Computed values

ZnMnIrO6 in P-31c by r2SCAN+U -> convex hull distance ΔE_hull 63 meV/atom, volumetric mass density 7.23 g/cm^3
Bi3NbO7 in P-1 by r²SCAN -> 45 component of the elastic stiffness tensor in Voigt notation -18.8 GPa, 46 component of the elastic stiffness tensor in Voigt notation -1.5 GPa, 56 component of the elastic stiffness tensor in Voigt notation 8.5 GPa
ScMgPt in Pnma by r²SCAN -> minimum Mg–Pt interatomic distance 2.68 Å, minimum Sc–Pt interatomic distance 2.77 Å
VBr4F6 in P2_1/c by r2SCAN+rVV10 -> minimum V–F interatomic distance 1.76 Å, shortest Br–Br distance 2.26 Å
LiV4OF11 in P1 by r2SCAN+U -> conduction-band density-of-states effective mass 6.8 m_0, electron effective density of states (Nc) at 300 K 4.5e+20 cm^-3, separation between the lowest conduction band and the next one of the same spin 0.25 eV, E_CBM(opposite spin) − E_CBM 1.37 eV, valence-band hole effective mass 6.3 m_0, density of states effective mass of holes 7.5 m_0
C16H12I2MnN8 in C2/c by r2SCAN+rVV10 -> magnetization 0.12 T
La3Mg4Sn4 in Immm by r²SCAN -> La 5d orbital occupancy per atom 2.3, band center ε_5d − EF of occupied La states -2.14 eV, La 4f orbital occupancy per atom 0.1, band center ε_4f − EF of occupied La states -1.41 eV, Sn 5s orbital occupancy per atom 1.5, band center ε_5s − EF of occupied Sn states -7.71 eV
Co7Pd in P-6m2 by r²SCAN -> volumetric mass density 9.54 g/cm^3